1. BeZn2STe2 (space group P63mc), (10-10) surface, 10.4 Å film: HSE06 specific surface energy 0.20 J/m2
2. TaCo (space group Cmcm), (010) surface, 8.3 Å film: PBEsol N(E) within ~0.2 eV of EF 1.188 states/eV per atom
3. Mg₂Cu₃P (101̄0) (space group P6₃/mmc), film 4.3 angstroms in thickness: r2SCAN (remark: doubtful) N(E) within ~0.2 eV of EF 0.160 states/eV per atom
4. Li2CdSiO4 (space group Pmn21): r2SCAN lattice parameter along the a axis 6.527 Å, lattice parameter b 5.313 Å, cell parameter along the c axis 5.043 Å
5. ordered In₀.₅Ga₀.₅S₀.₅Se₀.₅ (space group C2/m), neutral vacancy on the Ga sublattice, 24-atom cell, μi = μi(pure element): rVV10 formation enthalpy 2.82 eV
6. Ga₂TeSe₂ (space group P1): PET-OMat-S+D3(BJ) (machine-learned potential) bulk modulus B 32 GPa
7. Hf3S2SeTe3 (space group Cm), neutral Hf vacancy (next to 3 S, 2 Se and 1 Te), 27-atom cell: r2SCAN+D3(BJ) (remark: doubtful: the cell, or its vacuum, may be too small for this result) N(E) within ~0.4 eV of EF 0.037 states/eV per atom
8. ZrPtSi (101̄0) (space group P6₃mc), film 7.3 angstroms in thickness: r2SCAN average nearest-neighbor distance ⟨dNN⟩ 2.540 Å, slab thickness between the outermost nuclei 5.841 Å, separation of the closest pair of atoms 2.367 Å